Computed values

According to r²SCAN+SOC, the Se_S defect (site 3 of 4) in monoclinic HfZr₂TaS₈ (space group C2/m) (1 out of 16) has a N(E) within ~0.4 eV of E_F of 0.286 states/eV per atom.

According to HSE06, the Va_N⁰ defect (next to 3 Sc and 3 Ti) in rhombohedral Sc₃Ti₅N₈ (space group R3̄m) (supercell size: 32 atoms) has a N(E) within ~0.4 eV of E_F of 0.280 states/eV per atom.

At the PBEsol level, the O_B defect in rhombohedral Ba₂Pt₆BGe (space group R3̄m) (1 out of 4) shows a N(E) within ~0.4 eV of E_F of 0.339 states/eV per atom.

According to r²SCAN, the Zr_V defect in A15 V₃Au (space group Pm3̄n) (1 out of 24) (remark: doubtful) has a N(E) within ~0.4 eV of E_F of 1.060 states/eV per atom, a spin polarization ratio near the Fermi energy of 9.36 %, a total magnetic moment per cell of 5.997 μB and a maximum local spin moment of 1.460 μB.

At the r²SCAN level, the Va_Ca⁰ defect in tetragonal CaTi₂Ir₃ (space group P4/mmm) (supercell size: 54 atoms) shows a N(E) within ~0.4 eV of E_F of 0.488 states/eV per atom.

According to HSEsol, the Va_Sn⁰ defect in hexagonal Rh₆In₃B₂Sn₂ (space group P6̄2m) (supercell size: 26 atoms) has a N(E) within ~0.4 eV of E_F of 0.325 states/eV per atom.

According to r²SCAN+D3(BJ), tetragonal LaPdIn₄Ga₂ (space group P4/mmm) has a N(E) within ~0.4 eV of E_F of 0.284 states/eV per atom.

At the OFR2 level, the Te_As defect in rhombohedral Co₃AsO₈ (space group R3̄m) (1 out of 4) shows a N(E) within ~0.4 eV of E_F of 0.648 states/eV per atom, a spin polarization ratio near the Fermi energy of -47.96 %, a total magnetic moment per cell of 6.999 μB and a maximum local spin moment of 0.487 μB.